When a Ga atom (with a share of the trapped electrons; neighbours O at 1.91, 1.92 and 1.95 Å; nearest metal Zn at 2.41 Å; 1.73 Å from the defect) at an O vacancy holding one H (charge -1; as H on metal; the missing O was bonded to 2 Ga and 1 Zn; nearest metals Zn at 1.6 Å, Ga at 1.7 Å, Ga at 1.9 Å, Ga at 3.2 Å and Ga at 3.2 Å) in a-In–Ga–Zn–O with cation ratio In:Ga:Zn = 1:4:1 is calculated with LAK ΔSCF on r2SCAN geometries (remark: not checked against measurements; a learned potential made the glass; metals trap two of the electrons, and in HSE06 such forms are almost never as stable as charge +1; without the cell's charged background, about 0.2 eV higher per unit of positive charge), the core-level Ga 2p binding-energy shift (relative to its element's mean in the defect-free film) is -0.45 eV.
We ran HSE06 ΔSCF on r2SCAN geometries on a Ga atom (neighbours O at 1.83, 1.85, 1.86 and 1.88 Å; nearest metal Ga at 2.92 Å) in amorphous Ga2O3 (defect-free, quenched sample 5) (remark: not checked against measurements; a learned potential made the glass) and found that its core-level Ga 2p binding-energy shift (relative to its element's mean in the defect-free film) is 0.39 eV.